[PBEsol ΔSCF on HSE06 geometries] monoclinic-phase (001) HfO2 on top of a-SiO2, Si atom (bonded to 4 O at 1.58 to 1.73 Å; 2.6 Å from the defect's centre; 0.7 Å into the amorphous SiO2 from the interface) at an O vacancy (charge +2; 1.9 Å into the amorphous SiO2 from the interface) in a stack (remark: atoms' shifts narrowly missed their lab check; one small model of the interface; includes a wider rearrangement of the stack; the frozen core made Si's shifts 12% too large in test molecules): final-state contribution to the Si 2p core-level shift relative to the same atom without the defect = -0.06 eV
[PBEsol ΔSCF on HSE06 geometries] bilayer of a-Hf0.5Zr0.5O2 on top of a-SiO2, Si atom (bonded to 1 H at 1.43 Å and 3 O at 1.60 to 1.64 Å; bonded to the added H; 3.0 Å into the amorphous SiO2 from the interface) at interstitial H (charge -1; 2.5 Å into the amorphous SiO2 from the interface) in a stack (remark: atoms' shifts narrowly missed their lab check; one small model of the interface; the frozen core made Si's shifts 12% too large in test molecules): final-state contribution to the Si 2p core-level shift relative to the same atom without the defect = 0.08 eV